{"compound": "a free-standing (001) film of 6 cation layers cut from polar orthorhombic (Pca21) Hf0.5Zr0.5O2", "system": "polar axis c, Hf and Zr in alternate planes, 1×2 cell, with 1 × (OH⁻ added on the positive face and H⁺ added on the negative face) per 53 Å² cell", "method": "one-shot HSE06 on r2SCAN+rVV10 orbitals and geometries", "remark": "not checked against measurements; includes the effect of the field from its faces' net charge", "excess energy per surface area (mean of both faces, relative to the crystal and free H2O at 0 K) [J/m²]": 1.397, "energy relative to the bulk monoclinic (P21/c) phase and free H2O at 0 K [meV per cation]": 450.9}
{"compound": "amorphous In2O3", "system": "O atom (bonded to 3 In; to 4 In without the defect; 1.71 Å from the defect) at an O vacancy (charge +2; the missing O was bonded to 3 In; nearest metals In at 2.1 Å, In at 2.1 Å, In at 2.3 Å, In at 3.5 Å and In at 3.6 Å)", "method": "LAK on r2SCAN geometries", "remark": "such values missed their lab check; a learned potential made the glass; includes a lasting rearrangement of the glass", "quadrupole coupling C_Q of ¹⁷O [MHz]": 4.21}
{"compound": "Cu2Al3", "space_group": "P-3m1", "system": "0.2 at.% excess Cu", "method": "r2SCAN + transition-state theory with r2SCAN vibrations", "remark": "this method missed its lab check on diffusion in compounds; a lower path may exist", "Arrhenius activation energy at 300 °C of the net-transport (not tracer) diffusivity of whole formula units (in the basal plane) [eV]": 1.54, "log10 of the net-transport (not tracer) diffusivity of whole formula units in cm²/s at 100 °C (in the basal plane)": -21.4, "log10 of the net-transport (not tracer) diffusivity of whole formula units in cm²/s at 300 °C (in the basal plane)": -14.2, "log10 of the net-transport (not tracer) diffusivity of whole formula units in cm²/s at 400 °C (in the basal plane)": -12.2, "prefactor of the net-transport (not tracer) diffusivity of whole formula units (in the basal plane) [cm²/s]": 0.2, "activation volume of the net-transport (not tracer) diffusivity of whole formula units (in the basal plane) [atomic volumes]": 0.98}
{"compound": "alpha-Al2O3", "system": "carbon at the oxygen position, charge -1, spin 1/2, about C2 symmetry, nucleus: Al with 1 C at 1.88 Å and 5 O at 1.88 to 2.06 Å, 1.88 Å from the atom with the most spin, mean of 2 alike", "method": "r2SCAN on HSE06 geometries", "quadrupole coupling eQVzz/h of ²⁷Al [MHz]": -15.5, "net spin on the atom (in its Voronoi cell) [electrons]": 0.015}
{"compound": "reaction AlCl2(NH2)⁺(g) → AlCl2⁺(g) + NH2(g)", "method": "ωB97M-V//ωB97X-D3(BJ)", "remark": "not checked against measurements", "dissociation energy at 0 K [eV]": 2.46}
{"compound": "pristine RuAl(110)", "system": "N atom (bonded to 2 Ru and Al of the surface) of reacted NO (split into N (on Al and Ru) and O (on Al and Ru)), at a coverage of 1.00/nm²", "method": "r2SCAN+rVV10", "remark": "other products may be lower", "shortest bond length N-Ru (to the surface) [Å]": 1.83, "longest bond length N-Ru (to the surface) [Å]": 1.87, "bond length N-Al (to the surface) [Å]": 2.01, "height above the adsorbate-free surface's top heavy atom [Å]": 1.1}
{"compound": "N_O in amorphous In-Zn oxide (In:Zn = 1:3)", "system": "at the oxygen position bound to zinc at 1.97, 1.99 and 2.06 Å and to indium at 2.22 Å before defect formation", "method": "r²SCAN", "remark": "a learned potential made the glass; not checked against measurements, and a related check on crystals missed; the RPA puts such levels lower in energy; one site in one model", "transition level below conduction band (+1/-1) [eV]": 0.55}
{"compound": "bare Ru(0001) versus methylated amorphous SiO2 (a model of SiOCH), with 2.8 Si-CH3 and 1.4 OH per nm²", "system": "initial uptake of RuO4 after the inhibitor butylphosphonic acid (100 Pa; a layer with a one-molecule gap in each cell wherever it stays, which leaves SiOCH with none), precursor at 10 Pa", "method": "transition-state theory on r2SCAN+rVV10 (no better than guessing on published processes)", "remark": "this method missed its lab check on sticking probabilities; first steps on ideal surfaces, not a film's selectivity; one patch of a glass that a learned potential made; the slab may have a lower form; this approach missed its lab check on selectivity; uptake on Ru(0001) is rough; uptake on SiOCH may be too low", "log10 of the uptake rate on Ru(0001) over that on SiOCH (150 °C)": 13.2, "log10 of the uptake rate on Ru(0001) over that on SiOCH (250 °C)": 11.5}
{"compound": "individual Al adatom on top of the second pseudomorphic Al layer on Ru(0001)", "method": "RPBE", "remark": "the same calculation in r2SCAN+rVV10 missed its lab check on metal adatoms; the adatom is metastable, as it's lower once it enters or rearranges the surface; the added element's arrangement is assumed", "adsorption energy from the free atom (negative if bound) [eV]": -2.288}
{"compound": "amorphous In-Ga-Zn oxide (In:Ga:Zn = 2:1:2)", "system": "O atom (bonded to 1 In, 1 Ga and 1 Zn; 3.11 Å from the defect) at an O vacancy holding two H (charge 0; as two H on metals; the missing O was bonded to 2 In, 1 Ga and 1 Zn; nearest metals Zn at 1.9 Å, In at 2.2 Å, Ga at 2.3 Å, In at 2.6 Å and Zn at 3.1 Å)", "method": "r²SCAN", "remark": "not checked against measurements; a learned potential made the glass; includes a lasting rearrangement of the glass; with the core hole its sign may differ", "initial-state O 1s binding-energy shift (relative to its element's mean in the defect-free film) [eV]": -0.09, "initial-state O 1s binding-energy shift (relative to the same atom without the defect) [eV]": 0.25}
{"compound": "antipolar orthorhombic (Pbca) HfO2 with Ce on 9.38% of the cation sites", "system": "stress-free, one quasi-random Hf29Ce3O64 cell", "method": "HSE06 on r2SCAN+rVV10 geometries", "remark": "not checked against measurements", "energy relative to the polar Pca21 phase [meV per formula unit]": -7.2}
{"compound": "NaCl-type ScAs", "system": "structure optimized with r2SCAN", "method": "PBEsol + Boltzmann transport with a constant mean free path", "remark": "the same calculation in r2SCAN missed its lab check; the mean Hall coefficient's sign depends on the scattering that is assumed", "ordinary weak-field Hall coefficient at 295 K (negative if electron-like) [×10⁻¹⁰ m³/C]": -4.59}